Calculated properties

When RbKNaTiOF5 in Imm2 is calculated with SevenNet-l3i5+D3(BJ) (machine-learned potential) (remark: doubtful: the cell and its end members may not have kept one structure), the mixing energy relative to K2NaTiOF5 and Rb2NaTiOF5 in the I4mm structure is 1.444 meV/atom.